First-principles data

When Pd₇Se₄ (space group P2₁2₁2, #18) is calculated with r2SCAN, the avg. Bader charge (Pd) is 0.10 e and the avg. Bader charge (Se) is -0.17 e.